Calculated properties

According to DFT (r2SCAN), a single Mg interstitial in a-C:H with 36% H content (net charge 0, mean of per-cell minimum-energy sites) (remark: this method missed its lab check; the glass is a bond-switching model) has a shortest Mg–X distance (X = any atom) of 1.93 angstrom. At the DFT (r2SCAN) level, magnesium on the gallium sublattice at the Ga-core Lomer dislocation in gallium phosphide (GaP) in F4̄3m (Burgers vector 1/2⟨110⟩, line along ⟨110⟩, glide plane (001), core structure: 5/7 ring, one defect per 15.4 Å of line) (remark: the crystal between the cell's cores is strongly sheared) shows a nearest-neighbor distance of Mg at the dislocation core, charge state -1 of 2.55 angstrom, a net atomic charge of Mg at the dislocation core from Löwdin population analysis, charge state -1 of 1.42 e, a distance r from the core center, most stable site, charge state -1 of 3.9 angstrom and a ΔV/V (Voronoi) of its most favorable site in the clean core (q = -1) of 11.0 %. According to DFT (r2SCAN), Mg on Si's site at the Si core of the Frank partial of vacancy type in SiC in P63mc (4H polytype, Burgers vector 1/4[0001], line along ⟨11-20⟩, fault plane (0001), lowest core structure found, one defect per 12.3 Å of line) has a nearest-neighbor distance of Mg in bulk, q = -2 of 2.08 angstrom and a Lowdin charge of Mg, bulk defect in charge state -2 of 1.58 e.